compound; space group; system; expt.; method; remark; result
RbK2Ag3Sb2; No. 166; neutral potassium vacancy (V_K), 32-atom simulation cell, with respect to the elemental phases; -; GGA-PBEsol; -; formation energy 1.99 eV
NbNiGe; No. 62; (100) face, 12.5 Å thick layer; -; HSE; -; work function 4.76 eV
Ir4Co6AgRh; No. 42; -; -; GAM; doubtful: it includes the strain energy of another functional's geometry; energy of mixing from Ir2Co3Ag and Ir2Co3Rh in the Pmm2 structure 14.53 meV/atom
copper(I) oxide; No. 96; (101) face, 3.5 Å thick layer; -; GGA-PBEsol; doubtful: the cells may differ in a second way, such as a distortion that only some of them made, so their differences needn't come from the stated change; surface energy 0.50 J/m2
Zr2TaMoC4; No. 10; -; -; SevenNet-0 (machine-learned potential); -; volume 11.9 Å³/atom
KTlI2; No. 166; -; -; DFT-LDA; -; formation energy -1.27 eV/atom
Co4PtNi4; No. 139; (110) face, 15.9 Å thick layer; -; EAM (force field); -; surface energy 2.05 J/m2
Cs2GeP2; Ibam; Sb substituting for Ge, 1 in 6; -; r²SCAN+rVV10; -; "theoretical widest gap near the Fermi level 0.651 eV; theoretical gap between filled and empty levels 0.344 eV"
Y4Pd2Ag; R-3m; In substituting for Pd, 1 in 8; -; HSE; -; substitution energy 0.69 eV
Ti4Fe; No. 87; (100) face, 10.6 Å thick layer; -; HISS; -; work function 3.81 eV
Au5Ag4Ge; No. 123; (101) face, 5.7 Å thick layer; -; r²SCAN; -; work function 4.72 eV
Ag4TiSiTe6; Cm; -; -; HSE; -; "density 5.660 g/cm³; mean distance to the nearest neighbour 2.612 Å; lattice constant a 7.680 Å; lattice constant b 13.15 Å; lattice constant c 7.394 Å; β of the conventional cell 90.71 °"
magnesium metasilicate post-perovskite; -; selenium incorporated on the magnesium sublattice (Se_Mg), 25% Se substitution; undoped MgSiO3 (enstatite, Pbca): band gap 8.8 eV (300 K, normal-incidence specular reflectance); HSE; -; "theoretical widest gap near the Fermi level 4.761 eV; theoretical gap between filled and empty levels 4.761 eV"
SnGe3Si3C; No. 6; -; -; SevenNet-l3i5 (machine-learned potential); -; "longitudinal speed of sound in a polycrystal 5.145 km/s; transverse speed of sound in a polycrystal 2.704 km/s; elastic Debye temperature 329.2 K"
Y4Au3Zn; No. 123; neutral gold antisite on the zinc site (Au_Zn), 32 atoms per supercell; -; HSE; -; density of states within about 0.4 eV of the Fermi level 0.478 states/eV per atom
Ta4ReMo2Ir; Pmmm; -; -; r²SCAN; -; mean distance from Re to its 8 nearest neighbours 2.758 Å
IrPt2; P-3m1; Ru substituting for Ir, 1 in 9; -; SCAN+rVV10; doubtful: it includes the strain energy of another functional's geometry; substitution energy -0.40 eV
LaCo2GeN; No. 63; -; -; HSE; doubtful: the cell isn't fully relaxed; "density of states within about 0.4 eV of the Fermi level 0.309 states/eV per atom; spin polarisation near the Fermi level -11.93 %; largest spin moment on one atom 1.977 μB"
Ge2Bi2Se5; -; two-dimensional structure; -; SCAN; -; ionization energy 5.62 eV
LaIrAuAl5; Imm2; neutral Au vacancy, 32-atom cell; -; vdW-DF-cx; -; density of states within about 0.4 eV of the Fermi level 0.377 states/eV per atom
TaMo5; No. 164; (10-10) face, 15.5 Å thick layer; -; HSE; doubtful: it includes the strain energy of another functional's geometry; surface energy 3.39 J/m2
In4GaTe5; Immm; (010) surface, 9.2 Å film; -; HSE; doubtful: it includes the strain energy of another functional's geometry; surface energy 0.18 J/m2
Ca2Ni3AlSi4; No. 115; neutral nickel vacancy (V_Ni) (5-fold site), 30-atom simulation cell, with respect to the elemental phases; -; PET-OMat-S (machine-learned potential); doubtful: the cell isn't fully relaxed; formation energy 1.85 eV
americium oxybromide; No. 129; neutral interstitial copper (Cu_i), 24-atom simulation cell, with respect to the elemental phases; -; GGA-PBEsol; doubtful; formation energy 0.95 eV
Sr4CdCuP2As2; Cm; -; -; r²SCAN; -; "density of states within about 0.4 eV of the Fermi level 0.364 states/eV per atom; energy of mixing from Sr2CuPAs and Sr2CdPAs in the Cmc21 structure 10.84 meV/atom"
ordered Rb2Se0.5Te0.5; No. 166; (11-20) face, 5.8 Å thick layer; -; TM; -; ionization energy 3.28 eV
Ti5Te4; No. 87; manganese incorporated on the titanium sublattice (Mn_Ti) (12-fold site), 20% Mn substitution; -; HSE; -; "net spin moment of the cell 1.27 μB; largest spin moment on one atom 3.695 μB"
Ba3Nb4O12; No. 229; -; -; r²SCAN+SOC; doubtful: the k-mesh, or the interpolation on it, may be too coarse; density of states within about 0.4 eV of the Fermi level 0.179 states/eV per atom
Tl6SI4; No. 128; neutral thallium vacancy (V_Tl) (site 2 of 2), 44-atom simulation cell, with respect to the elemental phases; -; BEEF-vdW; doubtful: it includes the strain energy of another functional's geometry; formation energy 1.85 eV
Mg6Pd5Sn; No. 12; -; -; r²SCAN+rVV10; -; density of states within about 0.4 eV of the Fermi level 0.337 states/eV per atom
LaFe3Ge2; No. 194; neutral lanthanum antisite on the iron site (La_Fe) (7-fold site), 36 atoms per supercell; -; HSE; doubtful; net spin moment of the cell 44.31 μB
SnSi2N4; P21/m; -; -; MACE-MPA-0 (machine-learned potential); -; volume 12.6 Å³/atom